{"formula": "EtCp adsorbed on Al-terminated Ni2Al3(10-11)", "xc": "rev-vdW-DF2", "nearest surface Al distance from adsorbate C [angstrom]": 2.04, "maximum C–C bond distance in the adsorbate [angstrom]": 1.56}
{"formula": "adsorbed CH2N on Al-terminated NiAl(100)", "xc": "rev-vdW-DF2", "nearest surface Al distance from adsorbate C [angstrom]": 2.09, "nearest surface Al distance from adsorbate N [angstrom]": 1.86, "longest carbon-hydrogen bond length in the adsorbate [angstrom]": 1.11, "d_C–N of the adsorbed species [angstrom]": 1.46}